Computed values

amorphous indium gallium zinc oxide with an atomic ratio of In:Ga:Zn = 2:2:1, O atom (bonded to 2 Ga and 1 Zn; 3.91 Å from the defect) at interstitial H (charge +1; as a hydroxyl; nearest metals Zn at 2.3 Å, In at 2.5 Å, Zn at 2.6 Å, In at 2.6 Å and In at 2.8 Å) by HSE06 on r²SCAN geometries (remark: such values missed their lab check; a learned potential made the glass) => ¹⁷O quadrupole coupling constant (C_Q) 6.36 MHz
HfCl4 on a 2×2 GaAs(100) surface terminated in As dimers, one H per dimer, coverage 0.78 per nm², intact by ωB97M-V//r²SCAN+rVV10 (remark: not checked against measurements) => adsorption energy, defined as E(adsorbate/surface) − E(surface) − E(free adsorbate) -1.06 eV
a shorted capacitor of tetragonal (P4mm) BaTiO3 (001) between Co-ended CoAl(001) electrodes, 16 cation planes thick, ending in TiO2 below and BaO above, CsCl-type CoAl strained to fit the film, abrupt single-domain model, polarized away from the top interface by r²SCAN+rVV10 (remark: not checked against measurements; carriers spilled into the film in r2SCAN+rVV10, so barriers and fields reflect a pinned band edge, not the interface) => mid-film out-of-plane polarization as a fraction of the bulk value 81 %
supported Rh_5 cluster on 1L PtSe2 (1T polytype), lowest form found, unreacted with the surface by PBEsol (remark: the same calculation in r2SCAN+rVV10 missed its lab check; rests on an intact structure that is metastable against reacting with the surface) => binding energy per atom relative to isolated adatoms (positive = bound) 0.76 eV, single-atom removal energy, referenced to an isolated adatom on the surface 1.07 eV, energy per metal atom referenced to the bulk phase of the metal 2.05 eV, average binding energy per atom of the supported cluster, free-atom reference (positive = bound) 4.62 eV
bare W(110), reaction [I]* + HfCl4 → Cl* + [I]HfCl3* at a full inhibitor layer of iodoethane (bound by EtI → C2H4* + I* + ½ H2; 2.7 per nm²), less one molecule per cell,, 1.48 nm² cell, gas at 10 Pa by transition-state theory on r²SCAN+rVV10 (remark: not checked against measurements; the reference layer relaxed to a lower form; with estimated vibrations) => Arrhenius Ea of the reaction from the adsorbed state at 250 °C 0.53 eV, log10(A / s⁻¹) for the reaction from the adsorbed state at 250 °C 13.1, log10 of the first-order rate constant for reaction of the adsorbed species, in s⁻¹, at 250 °C 8.0, base-10 logarithm of the reverse rate coefficient in s⁻¹ at 250 °C 5.1, log10(r_fwd / s⁻¹) per site at 250 °C, reverse reaction neglected 4.1
gaseous HfF3(NMe3), name: trifluoro(trimethylamine)hafnium by ωB97M-V//ωB97X-D3(BJ) (remark: not checked against measurements) => adiabatic electron affinity Eea 0.47 eV
aqueous cleavage of the B-N bond of B(OH)2-NHB(NH2)2 (a cluster model of boron nitride) by acid hydrolysis with H3O⁺, 3 further explicit waters, etchant at 1 mol/L, associative path by LC-ωPBE-D3(BJ)/SMD//B3LYP-D4 (remark: this method missed its lab check) => activation free energy at 25 °C (largest rise from the reactants or any earlier minimum) 46.0 kJ/mol, log10 of the per-bond transition state theory rate in s⁻¹ at 25 °C in 1 M etchant 4.7
Si36O75H6 model of amorphous SiO2 with a 1:6 OH-to-Si ratio, reaction Si-O + HF → Si-F + H-O of one molecule with one Si-O bond, at one 1.61 Å bond picked for a low transition state, with the attacked Si bonded to 4 O, and the leaving O to 2 Si at an angle of 130° to the bond by r²SCAN on r²SCAN+rVV10 geometries (remark: barely checked against measurements; the glass is a bond-switching model; probably about 0.2 eV too low, to judge by coupled cluster on molecules; the attacked bond doesn't fully break) => ΔE‡ (relative to the separated gas molecule and glass) 0.58 eV, barrier to reaction from the molecule's energetically most favourable state beside the bond 0.97 eV